crystal & space group & system & theory & average volume per atom [Å^3/atom] \\
\hline
TiBiF6 & R-3 & uniaxial strain ∥ [0001]: +0.75% & DFT-PBEsol & 16.4 \\
Al3InAs4 & I4/mmm & - & DFT-PBEsol & 19.4 \\